Calculated properties

r2SCAN run on K₂N₂Cl, (010)-cut slab, about 8 Å thick (on the ordered crystal's own axes), with Na for the outermost K finished: calculated bandgap energy = 0.0 eV